Simulation summary

Calculations on GaWRh$_{2}$ [#123] with r2SCAN meta-GGA yield a D(E$_{F}$) of 0.34 per eV per atom. With r2SCAN meta-GGA, we obtain for RuNb$_{2}$Ta [#123] a D(E$_{F}$) of 0.43 per eV per atom. Calculations on Ir$_{6}$Rh$_{2}$Fe$_{3}$ [#2] with r2SCAN meta-GGA yield a D(E$_{F}$) of 0.78 per eV per atom. With r2SCAN meta-GGA, we obtain for Pd$_{14}$MnV [#123] a D(E$_{F}$) of 1.01 per eV per atom. Calculations on Au$_{2}$YbSi$_{2}$ [#139] with r2SCAN meta-GGA yield a D(E$_{F}$) of 0.41 per eV per atom. Calculations on TlLu$_{2}$C [#194] with r2SCAN meta-GGA yield a D(E$_{F}$) of 0.38 per eV per atom. With r2SCAN meta-GGA, we obtain for LaMg2Zn [F-43m] a D(E$_{F}$) of 0.44 per eV per atom. Calculations on MnTeSe$_{4}$ [#12] with r2SCAN+rVV10 yield a D(E$_{F}$) of 0.23 per eV per atom. With r2SCAN meta-GGA, we obtain for AlCuPd$_{2}$ [#139] a D(E$_{F}$) of 0.23 per eV per atom. With r2SCAN meta-GGA, we obtain for In$_{4}$BaF$_{12}$ [#229] a D(E$_{F}$) of 0.11 per eV per atom. Calculations on Ni$_{2}$Y$_{2}$Ge [#15] with r2SCAN meta-GGA yield a D(E$_{F}$) of 0.58 per eV per atom. Calculations on Sc$_{5}$Si$_{2}$Te$_{2}$ [#64] with r2SCAN meta-GGA yield a D(E$_{F}$) of 0.61 per eV per atom. Calculations on SnPt$_{4}$Pd$_{3}$ [#51] with r2SCAN meta-GGA yield a D(E$_{F}$) of 0.89 per eV per atom. Calculations on Co$_{7}$Sc$_{4}$Si$_{6}$ [#229] with r2SCAN meta-GGA yield a D(E$_{F}$) of 0.47 per eV per atom. With r2SCAN meta-GGA, we obtain for ScFeIn2 [Cmcm] a D(E$_{F}$) of 0.54 per eV per atom. With r2SCAN meta-GGA, we obtain for Rh$_{4}$NbSc$_{3}$ [#123] a D(E$_{F}$) of 0.62 per eV per atom. With r2SCAN meta-GGA, we obtain for HfMgAs$_{2}$ [#166] a D(E$_{F}$) of 0.15 per eV per atom. Calculations on PtZr$_{2}$N [#63] with r2SCAN meta-GGA yield a D(E$_{F}$) of 0.70 per eV per atom. With r2SCAN meta-GGA, we obtain for Y$_{3}$LaB$_{24}$ [#123] a D(E$_{F}$) of 0.12 per eV per atom. Calculations on Ga$_{2}$CrTi$_{5}$ [#115] with r2SCAN meta-GGA yield a D(E$_{F}$) of 0.89 per eV per atom. With r2SCAN meta-GGA, we obtain for ZrTaV2Ge2 [P4mm, No. 99] a D(E$_{F}$) of 0.42 per eV per atom. Calculations on Zr3NiPt2ZnIn2 [Amm2] with r2SCAN meta-GGA yield a D(E$_{F}$) of 0.30 per eV per atom. Calculations on Zn$_{7}$Mg$_{2}$ [#166] with r2SCAN meta-GGA yield a D(E$_{F}$) of 0.25 per eV per atom. Calculations on FeRu3 [Pmm2] with r2SCAN meta-GGA yield a D(E$_{F}$) of 0.77 per eV per atom.